Computed values

At the r2SCAN+rVV10 level, a parallel-plate capacitor of wurtzite-type Al0.67Sc0.33N(0001) with both Rh(111) plates grounded (8 cation planes thick, ordered alloy with zigzag chains of the rarer cation, fcc Rh strained to fit the film, abrupt single-domain model, polarized from bottom to top, with one N moved from the film's outermost layer into the electrode at the top interface, one per 83 Å², neutral cell) (remark: not checked against measurements) shows a shortest vacancy–Sc distance after geometry optimization of 2.36 Å, a shortest vacancy–Al distance after geometry optimization of 2.57 Å and a relaxed nearest-neighbour distance from the displaced N to Rh of 1.88 Å.